According to HSE06+D3(BJ), a 2D sheet of AsSeCl (P6_3mc, #186) (2 layers) has a calculated bandgap of 0.98 eV. According to HSEsol, a PtPd4Cu4(001) slab (I4/mmm, #139) (3.7 Å film) has a calculated bandgap of 0.00 eV. At the SCAN+rVV10 level, Sc2O (I4_1/amd, #141) shows a calculated bandgap of 0.00 eV. At the HISS+SOC level, a CaRu2C2(100) slab (I4/mmm, #139) (5.7 Å film) shows a calculated bandgap of 0.00 eV. According to DFT (PBEsol), the (10-11) surface of CoPt2O6 (P-31m) (12.0 Å film) has a calculated bandgap of 0.00 eV. According to HISS, the (11-20) surface of TiMoC (R3m) (6.0 Å film) has a calculated bandgap of 0.00 eV. At the SG4 level, an InAl4N2P3(11-20) slab (R3m, #160) (3.6 Å film) shows a calculated bandgap of 1.88 eV. According to HSEsol, a hafnium monoboride(001) slab (Cmcm, #63) (11.2 Å film) has a calculated bandgap of 0.00 eV. When bulk HfB (cubic, Fm-3m) is measured, the band gap is 0 eV (a metal, no gap). At the HSE12s level, BaSr2In3 (P4/mmm, #123) shows a calculated bandgap of 0.00 eV. According to DFT (PBEsol), a film, in (001) orientation, of Ti4Nb2Mo (about 12 Å thick ({11-20} on the underlying hexagonal axes), with Cr for the outermost Nb) has a calculated bandgap of 0.00 eV. At the r2SCAN meta-GGA level, a Mg2MnNi3(10-10) slab (P6_3/mmc, #194) (8.4 Å film) shows a calculated bandgap of 0.00 eV. At the DFT-LDA level, Cu2CdGeTe4 (C2, #5) shows a calculated bandgap of 0.00 eV.